a dielectric-dependent hybrid with spin–orbit coupling gives PbSnO3/SrZrxHf1−xO3 (x = 0.75) (substrate: SrHf0.75Ti0.25O3(001)) (remark: this method failed a lab check: barrier for electrons) a CBO (SrZr0.75Hf0.25O3 − PbSnO3) of 1.911 eV.
HSE06 with spin–orbit coupling gives AlxGa1−xAs (x = 0.3125)/GaAs (substrate: GaP0.75Sb0.25(001)) a CBO (GaAs − Al0.3125Ga0.6875As) of -0.229 eV, a VBO (Al0.3125Ga0.6875As − GaAs) of -0.180 eV, a computed bandgap of Al0.3125Ga0.6875As of 1.764 eV and a computed bandgap of GaAs of 1.355 eV.
HSE06 with spin–orbit coupling predicts that GaAs1−xPx (x = 0.375)/AlxGa1−xP (x = 0.25) (substrate: GaAs0.625P0.375(110)) has a CBO (Al0.25Ga0.75P − GaAs0.625P0.375) of -0.138 eV, a VBO (GaAs0.625P0.375 − Al0.25Ga0.75P) of 0.402 eV, a computed bandgap of GaAs0.625P0.375 of 1.818 eV and a computed bandgap of Al0.25Ga0.75P of 2.082 eV.
HSE06 with spin–orbit coupling gives ZnxCd1−xSe (x = 0.4375)/CdS (substrate: InP(001)) a CBO (CdS − Zn0.4375Cd0.5625Se) of -0.148 eV, a VBO (Zn0.4375Cd0.5625Se − CdS) of 0.555 eV, a computed bandgap of Zn0.4375Cd0.5625Se of 1.684 eV and a computed bandgap of CdS of 2.092 eV.
HSE06 with spin–orbit coupling predicts that Ge/Zn0.3125Mg0.6875S0.6875Se0.3125 on Ge(110) (remark: this method failed a lab check: barrier for electrons) has a CBO (Zn0.3125Mg0.6875S0.6875Se0.3125 − Ge) of 0.258 eV.
HSE06 with spin–orbit coupling predicts that InxAl1−xSb (x = 0.5)/In0.5625Al0.375Ga0.0625Sb (substrate: In0.5Al0.5Sb(001)) has a CBO (In0.5625Al0.375Ga0.0625Sb − In0.5Al0.5Sb) of -0.166 eV, a VBO (In0.5Al0.5Sb − In0.5625Al0.375Ga0.0625Sb) of -0.076 eV, a computed bandgap of In0.5Al0.5Sb of 1.007 eV and a computed bandgap of In0.5625Al0.375Ga0.0625Sb of 0.766 eV.
HSE06 with spin–orbit coupling predicts that GaP/InxAl1−xP (x = 0.125) (substrate: GaP(110)) has a CBO (In0.125Al0.875P − GaP) of -0.590 eV, a VBO (GaP − In0.125Al0.875P) of 0.385 eV, a computed bandgap of GaP of 2.218 eV and a computed bandgap of In0.125Al0.875P of 2.013 eV.
a dielectric-dependent hybrid with spin–orbit coupling gives Ba0.5Sr0.5Zr0.75Ti0.25O3/PbZrO3 on Ba0.5Sr0.5Zr0.75Ti0.25O3(001) (remark: this method failed a lab check: barrier for electrons) a CBO (PbZrO3 − Ba0.5Sr0.5Zr0.75Ti0.25O3) of 0.240 eV.
HSE06 with spin–orbit coupling predicts that Al0.375Ga0.625P0.5Sb0.5/Zn0.375Mg0.625S0.4375Se0.5625 (substrate: GaAs(110)) (remark: this method failed a lab check: barrier for electrons) has a CBO (Zn0.375Mg0.625S0.4375Se0.5625 − Al0.375Ga0.625P0.5Sb0.5) of 0.203 eV.
HSE06 with spin–orbit coupling predicts that In0.5625Ga0.4375As0.5625Sb0.4375/InAs1−xSbx (x = 0.0625) (substrate: GaSb(001)) has a CBO (InAs0.9375Sb0.0625 − In0.5625Ga0.4375As0.5625Sb0.4375) of -0.289 eV, a VBO (In0.5625Ga0.4375As0.5625Sb0.4375 − InAs0.9375Sb0.0625) of 0.253 eV, a computed bandgap of In0.5625Ga0.4375As0.5625Sb0.4375 of 0.244 eV and a computed bandgap of InAs0.9375Sb0.0625 of 0.208 eV.
HSE06 with spin–orbit coupling gives InxGa1−xP (x = 0.9375)/In0.5625Al0.4375As0.75P0.25 (substrate: In0.5Ga0.5As(001)) a CBO (In0.5625Al0.4375As0.75P0.25 − In0.9375Ga0.0625P) of 0.245 eV, a VBO (In0.9375Ga0.0625P − In0.5625Al0.4375As0.75P0.25) of -0.130 eV, a computed bandgap of In0.9375Ga0.0625P of 1.393 eV and a computed bandgap of In0.5625Al0.4375As0.75P0.25 of 1.508 eV.
HSE06 with spin–orbit coupling predicts that InxAl1−xAs (x = 0.5)/InxGa1−xAs (x = 0.75) (substrate: InAs0.0625P0.9375(001)) has a CBO (In0.75Ga0.25As − In0.5Al0.5As) of -0.642 eV, a VBO (In0.5Al0.5As − In0.75Ga0.25As) of -0.320 eV, a computed bandgap of In0.5Al0.5As of 1.407 eV and a computed bandgap of In0.75Ga0.25As of 0.445 eV.
HSE06 with spin–orbit coupling predicts that GaAs/AlAs1−xPx (x = 0.4375) (substrate: GaAs(001)) has a CBO (AlAs0.5625P0.4375 − GaAs) of -0.121 eV, a VBO (GaAs − AlAs0.5625P0.4375) of 0.730 eV, a computed bandgap of GaAs of 1.304 eV and a computed bandgap of AlAs0.5625P0.4375 of 1.914 eV.
HSE06 with spin–orbit coupling predicts that GaP/In0.25Ga0.75P on GaP(001) has a CBO (In0.25Ga0.75P − GaP) of -0.063 eV, a VBO (GaP − In0.25Ga0.75P) of -0.133 eV, a computed bandgap of GaP of 2.218 eV and a computed bandgap of In0.25Ga0.75P of 2.022 eV.
HSE06 with spin–orbit coupling gives Al0.1875Ga0.8125Sb/GaAs0.0625Sb0.9375 on GaSb(001) a CBO (GaAs0.0625Sb0.9375 − Al0.1875Ga0.8125Sb) of -0.226 eV, a VBO (Al0.1875Ga0.8125Sb − GaAs0.0625Sb0.9375) of -0.074 eV, a computed bandgap of Al0.1875Ga0.8125Sb of 0.800 eV and a computed bandgap of GaAs0.0625Sb0.9375 of 0.500 eV.
HSE06 with spin–orbit coupling predicts that In0.25Ga0.75Sb/In0.375Ga0.625Sb on In0.25Ga0.75Sb(001) has a CBO (In0.375Ga0.625Sb − In0.25Ga0.75Sb) of -0.008 eV, a VBO (In0.25Ga0.75Sb − In0.375Ga0.625Sb) of -0.032 eV, a computed bandgap of In0.25Ga0.75Sb of 0.320 eV and a computed bandgap of In0.375Ga0.625Sb of 0.280 eV.
HSE06 with spin–orbit coupling predicts that In0.3125Al0.6875P/AlAs on AlAs(110) has a CBO (AlAs − In0.3125Al0.6875P) of 0.074 eV, a VBO (In0.3125Al0.6875P − AlAs) of -0.239 eV, a computed bandgap of In0.3125Al0.6875P of 2.157 eV and a computed bandgap of AlAs of 1.992 eV.
a dielectric-dependent hybrid with spin–orbit coupling predicts that KNbO3/BaxSr1−xTiO3 (x = 0.5) (substrate: KNbO3(001)) (remark: this method failed a lab check: barrier for electrons) has a CBO (Ba0.5Sr0.5TiO3 − KNbO3) of 0.476 eV.
HSE06 with spin–orbit coupling gives Zn0.9375Mg0.0625S0.0625Se0.9375/MgS (substrate: GaAs(001)) a CBO (MgS − Zn0.9375Mg0.0625S0.0625Se0.9375) of 0.576 eV, a VBO (Zn0.9375Mg0.0625S0.0625Se0.9375 − MgS) of 1.556 eV, a computed bandgap of Zn0.9375Mg0.0625S0.0625Se0.9375 of 2.402 eV and a computed bandgap of MgS of 4.534 eV.
HSE06 with spin–orbit coupling gives ZnSe/ZnS0.125Se0.8125Te0.0625 (substrate: ZnSe(001)) a CBO (ZnS0.125Se0.8125Te0.0625 − ZnSe) of -0.001 eV, a VBO (ZnSe − ZnS0.125Se0.8125Te0.0625) of -0.114 eV, a computed bandgap of ZnSe of 2.323 eV and a computed bandgap of ZnS0.125Se0.8125Te0.0625 of 2.209 eV.
HSE06 with spin–orbit coupling gives In0.0625Ga0.9375As0.6875P0.3125/In0.4375Ga0.5625As0.5P0.5 (substrate: AlAs(001)) a CBO (In0.4375Ga0.5625As0.5P0.5 − In0.0625Ga0.9375As0.6875P0.3125) of -0.150 eV, a VBO (In0.0625Ga0.9375As0.6875P0.3125 − In0.4375Ga0.5625As0.5P0.5) of 0.057 eV, a computed bandgap of In0.0625Ga0.9375As0.6875P0.3125 of 1.438 eV and a computed bandgap of In0.4375Ga0.5625As0.5P0.5 of 1.345 eV.
HSE06 with spin–orbit coupling predicts that AlAs1−xSbx (x = 0.4375)/GaAs1−xSbx (x = 0.1875) (substrate: GaP0.375Sb0.625(001)) has a CBO (GaAs0.8125Sb0.1875 − AlAs0.5625Sb0.4375) of -0.538 eV, a VBO (AlAs0.5625Sb0.4375 − GaAs0.8125Sb0.1875) of -0.354 eV, a computed bandgap of AlAs0.5625Sb0.4375 of 1.554 eV and a computed bandgap of GaAs0.8125Sb0.1875 of 0.663 eV.
HSE06 with spin–orbit coupling predicts that AlxGa1−xN (x = 0.0625)/InxAl1−xN (x = 0.1875) (substrate: GaN(0001)) has a CBO (In0.1875Al0.8125N − Al0.0625Ga0.9375N) of 0.236 eV, a computed bandgap of Al0.0625Ga0.9375N of 3.346 eV and a computed bandgap of In0.1875Al0.8125N of 3.668 eV.
HSE06 with spin–orbit coupling gives ZnSe/Zn0.6875Mg0.3125S0.4375Te0.5625 (substrate: ZnSe(001)) a CBO (Zn0.6875Mg0.3125S0.4375Te0.5625 − ZnSe) of 0.422 eV, a VBO (ZnSe − Zn0.6875Mg0.3125S0.4375Te0.5625) of -0.679 eV, a computed bandgap of ZnSe of 2.323 eV and a computed bandgap of Zn0.6875Mg0.3125S0.4375Te0.5625 of 2.067 eV.